DFT results

## the reaction CCHCC* → CHC* + C2* on Al/Co-terminated CoAl(110)
harmonic transition-state theory on optB88-vdW//rev-vdW-DF2 results
remark: the same calculation in rev-vdW-DF2 missed its lab check on barriers
base-10 logarithm of the forward reaction rate constant in s⁻¹ at 200 °C: -0.2
base-10 logarithm of the forward reaction rate constant in s⁻¹ at 300 °C: 2.0
base-10 logarithm of the forward reaction rate constant in s⁻¹ at 400 °C: 3.6

## loss of one H atom from adsorbed CHNH2 to the N/Ti-terminated TiN(100) surface, leaving CHNH* and H*
harmonic transition-state theory on RPBE//rev-vdW-DF2 results
remark: the barrier may be too low, as DFT didn't follow the whole path
base-10 logarithm of the forward reaction rate constant in s⁻¹ at 200 °C: 7.4
base-10 logarithm of the forward reaction rate constant in s⁻¹ at 300 °C: 8.6
base-10 logarithm of the forward reaction rate constant in s⁻¹ at 400 °C: 9.5
log10 of the backward rate constant in site⁻¹ s⁻¹ at 300 °C and unit coverages: 6.6

## the reaction Si(CH3)2(OC(CF3)(CHC(CF3)(O)))* → Si(CH3)(OC(CF3)(CHC(CF3)(O)))* + CH3* on Ir(111)
harmonic transition-state theory on optB88-vdW//rev-vdW-DF2 results
remark: the same calculation in rev-vdW-DF2 missed its lab check on barriers
base-10 logarithm of the forward reaction rate constant in s⁻¹ at 200 °C: 7.1
base-10 logarithm of the forward reaction rate constant in s⁻¹ at 300 °C: 8.0
base-10 logarithm of the forward reaction rate constant in s⁻¹ at 400 °C: 8.6
log10 of the backward rate constant in site⁻¹ s⁻¹ at 300 °C and unit coverages: 4.6

## elementary step CH2CH* → CH2* + CH* over the Si termination of hexagonal MoSi2(10-11)
harmonic transition-state theory on rev-vdW-DF2 results
remark: this method missed its lab check on barriers
base-10 logarithm of the forward reaction rate constant in s⁻¹ at 200 °C: 3.0
base-10 logarithm of the forward reaction rate constant in s⁻¹ at 300 °C: 4.8
base-10 logarithm of the forward reaction rate constant in s⁻¹ at 400 °C: 6.0
log10 of the backward rate constant in site⁻¹ s⁻¹ at 300 °C and unit coverages: 3.2

## splitting of surface-bound SiH3I into surface-bound SiH2I and one hydrogen adatom on the silicon/titanium-terminated (131) face of C54 TiSi2 (a-axis shortest, c-axis longest)
harmonic transition-state theory on RPBE//rev-vdW-DF2 results
remark: it probably has a faster way to split
base-10 logarithm of the forward reaction rate constant in s⁻¹ at 200 °C: 13.0
base-10 logarithm of the forward reaction rate constant in s⁻¹ at 300 °C: 13.1
base-10 logarithm of the forward reaction rate constant in s⁻¹ at 400 °C: 13.1
log10 of the backward rate constant in site⁻¹ s⁻¹ at 300 °C and unit coverages: 9.2
log10 of the reaction probability per incident gas molecule at 300 °C: 0.0

## the reaction HI* → H* + I* on Mo(110)
harmonic transition-state theory on optB88-vdW//rev-vdW-DF2 results
remark: the same calculation in rev-vdW-DF2 missed its lab check on barriers; the saddle is mainly another motion than the bond's breaking
base-10 logarithm of the forward reaction rate constant in s⁻¹ at 200 °C: 12.3
base-10 logarithm of the forward reaction rate constant in s⁻¹ at 300 °C: 12.3
base-10 logarithm of the forward reaction rate constant in s⁻¹ at 400 °C: 12.3
log10 of the backward rate constant in site⁻¹ s⁻¹ at 300 °C and unit coverages: -8.4
log10 of the reaction probability per incident gas molecule at 300 °C: 0.0

## cyclo[CH(SiI2)CHCHCHCH]* ⟶ cyclo[CH(SiI)CHCHCHCH]* + I* on Mo3Si(110) with Si termination
harmonic transition-state theory on optB88-vdW//rev-vdW-DF2 results
remark: the same calculation in rev-vdW-DF2 missed its lab check on barriers
base-10 logarithm of the forward reaction rate constant in s⁻¹ at 200 °C: 9.3
base-10 logarithm of the forward reaction rate constant in s⁻¹ at 300 °C: 9.9
base-10 logarithm of the forward reaction rate constant in s⁻¹ at 400 °C: 10.3
log10 of the backward rate constant in site⁻¹ s⁻¹ at 300 °C and unit coverages: 11.5

## SiH3CH3* dissociation into CH3* + SiH3* on ScSi(010) with a mixed Sc/Si termination (c < a < b)
harmonic transition-state theory on optB88-vdW//rev-vdW-DF2 results
remark: the same calculation in rev-vdW-DF2 missed its lab check on barriers
base-10 logarithm of the forward reaction rate constant in s⁻¹ at 200 °C: 7.8
base-10 logarithm of the forward reaction rate constant in s⁻¹ at 300 °C: 8.7
base-10 logarithm of the forward reaction rate constant in s⁻¹ at 400 °C: 9.4
log10 of the reaction probability per incident gas molecule at 300 °C: 0.0

## breakdown of Al(CH3)Cl already adsorbed on nickel (111) into AlCl* and CH3*
harmonic transition-state theory on r2SCAN+rVV10//rev-vdW-DF2 results
remark: the same calculation in rev-vdW-DF2 missed its lab check on barriers
base-10 logarithm of the forward reaction rate constant in s⁻¹ at 200 °C: 8.0
base-10 logarithm of the forward reaction rate constant in s⁻¹ at 300 °C: 8.6
base-10 logarithm of the forward reaction rate constant in s⁻¹ at 400 °C: 9.1
log10 of the backward rate constant in site⁻¹ s⁻¹ at 300 °C and unit coverages: 8.0

## CH2CCCHCHCH* + O* → CH2CCCHCHC* + OH* on Rh(211)
harmonic transition-state theory on optB88-vdW//rev-vdW-DF2 results
remark: the same calculation in rev-vdW-DF2 missed its lab check on barriers
log10 of the forward rate coefficient in s⁻¹ per surface site at 200 °C, for unit coverages of the reactants: 0.6
log10 of the forward rate coefficient in s⁻¹ per surface site at 300 °C, for unit coverages of the reactants: 2.7
log10 of the forward rate coefficient in s⁻¹ per surface site at 400 °C, for unit coverages of the reactants: 4.2
log10 of the backward rate constant in site⁻¹ s⁻¹ at 300 °C and unit coverages: -0.5

## Al(C2H5)2* + TiCl4* → Al(C2H5)2Cl* + TiCl3* on Al3Ti(110) (Al termination)
harmonic transition-state theory on rev-vdW-DF2 results
remark: this method missed its lab check on barriers
log10 of the forward rate coefficient in s⁻¹ per surface site at 200 °C, for unit coverages of the reactants: 7.3
log10 of the forward rate coefficient in s⁻¹ per surface site at 300 °C, for unit coverages of the reactants: 8.2
log10 of the forward rate coefficient in s⁻¹ per surface site at 400 °C, for unit coverages of the reactants: 8.9
log10 of the backward rate constant in site⁻¹ s⁻¹ at 300 °C and unit coverages: 11.0

## C2H5(a) → CH3(a) + CH2(a) at the Si-terminated TaSi2(10-12) surface
harmonic transition-state theory on r2SCAN+rVV10//rev-vdW-DF2 results
remark: the same calculation in rev-vdW-DF2 missed its lab check on barriers
base-10 logarithm of the forward reaction rate constant in s⁻¹ at 200 °C: -6.2
base-10 logarithm of the forward reaction rate constant in s⁻¹ at 300 °C: -2.8
base-10 logarithm of the forward reaction rate constant in s⁻¹ at 400 °C: -0.4